Calculated properties

We ran PET-OMAD-S (machine-learned potential) on MoAg (Cmmm) (+2% uniaxial strain along [001]) and found that its mean atomic volume is 15.8 Å³ per atom.
We ran PBEsol on HfTi$_2$VO$_8$ (P2) (-0.8% biaxial strain in the (010) plane) and found that its net spin moment is 0.08 μ_B/atom.
We ran SevenNet-0+D3(BJ) (machine-learned potential) on Ba$_3$HfSn$_2$O$_9$ (P4/mmm) and found that its Voigt–Reuss–Hill shear modulus is 90.35 GPa, its E$_{Hill}$ is 225.4 GPa, its Poisson's ratio (Hill) is 0.247, its aggregate compressional wave velocity V$_P$ is 6.016 km/s, its polycrystalline shear wave velocity is 3.487 km/s and its Debye characteristic temperature from elastic data is 472.7 K.
We ran WC on CsSr$_2$AsCl$_2$ (P$\bar{6}$m2) and found that its electron effective mass m* is 0.24 m₀.